First-principles data

When CdHg2Zn2S5 [R3m] is calculated with Stillinger-Weber (force field), the lowest optical phonon frequency at Γ (imaginary shown as negative) is 20.43 cm^-1.
We ran DFT (PBEsol) on W2Co3Ni3 [R32] and found that its mean atomic volume is 12 Å^3/atom.
We ran r2SCAN meta-GGA on cubic Pd3SmB [#221] and found that its DOS near EF (about ±0.2 eV) is 1.977 states/eV per atom, its spin polarization around the Fermi energy is 63.60 %, its single-crystal elastic constant C11 is 187.1 GPa, its single-crystal elastic constant C12 is 117.3 GPa, its single-crystal elastic constant C44 is -13.09 GPa and its maximum spin magnetic moment on a single atom is 5.281 μ_B.
When Y2Au4In3 [P-3m1] is calculated with vdW-DF3-opt1, the DOS near EF (about ±0.2 eV) is 0.374 states/eV per atom.
When Nb6WSi [Pm-3] (on the lattice of V6WSi) is calculated with HSE06 hybrid DFT, the DOS near EF (about ±0.2 eV) is 0.421 states/eV per atom, the modulus of rigidity (Hill average) is 149.7 GPa, the Young's modulus (Voigt–Reuss–Hill average) is 406.6 GPa, the single-crystal elastic constant C11 is 755.5 GPa, the single-crystal elastic constant C12 is 335.7 GPa and the single-crystal elastic constant C44 is 119.1 GPa.
We ran DFT (PBEsol) on tetragonal CuAgCo5 [#107] and found that its ρ_calc is 9.612 g/cm³, its mean distance to the closest neighbouring atom is 2.445 angstrom, its unit cell dimension a is 2.543 angstrom, its lattice parameter c is 24.91 angstrom and its average distance from the Ag site to its 12 nearest neighbors is 2.671 angstrom.
We ran DFT (PBEsol) on tetragonal HgBaKSb [#129] and found that its optical absorption threshold at 10 per micron is 1.028 eV, its reflectivity at 589 nm is 55.65 %, its real part of the complex refractive index at 589 nm is 3.347, its real part of the complex refractive index at 193 nm is 0.964 and its extinction coefficient at 193 nm is 1.728.
When orthorhombic NiTaTi2 [#40] is calculated with r2SCAN meta-GGA, the mean atomic volume is 15 Å^3/atom.
When Ni10SeS7 [P1] is calculated with HSEsol, the calculated VBM–CBM gap is 0.0 eV.
We ran rigid-ion Morse (force field) on kyanite (Al2SiO5) (-3.6% biaxial strain in (100), no Poisson relaxation) and found that its E(ε) − E(0) is 40.47 meV atom⁻¹ and its average in-plane normal stress (+ tensile, − compressive) is -21.42 GPa.
We ran DFT (PBEsol) on tetragonal RuPrBa2O6 [#123] (under uniaxial strain of +3% in the [100] direction) (remark: doubtful: the run may have ended in a false, metastable or unconverged electronic or spin state) and found that its lattice parameter c is 4.157 angstrom, its ρ_calc is 6.955 g/cm³, its mean distance to the closest neighbouring atom is 2.202 angstrom, its min. Ru–1NN distance is 1.998 angstrom, its longest Ru bond length in the first coordination shell is 2.079 angstrom and its average transverse strain is -1.125 %.
We ran HSE06+BSE on triclinic C2H6N10O2 [#2] (under biaxial strain of +2% in the (001) plane) and found that its ground-state direct-exciton binding energy is 1.756 eV, its lowest optically allowed excitonic transition energy is 3.387 eV and its refractive index n at 589 nm with electron-hole interaction is 1.878.
When hexagonal InMo2C [#194] is calculated with AM05 (remark: doubtful: it includes the strain energy of another functional's geometry), the enthalpy of formation is -0.1 eV per atom.
We ran DFT (PBEsol) on trigonal Rh2SrS6 [#162] and found that its mean atomic volume is 19 Å^3/atom.
When rhombohedral CuRbCs4Sb2 [#166] (under uniaxial strain of +1% in the [1-100] direction) is calculated with PET-MAD-S 1.6 (machine-learned potential), the E(ε) − E(0) is -0.587 meV atom⁻¹ and the uniaxial stress (tension positive) is -0.191 GPa.
When trigonal VTaHf5C3 [#156] is calculated with HSE06 hybrid DFT, the magnetic moment is 0.2 Bohr magnetons per atom.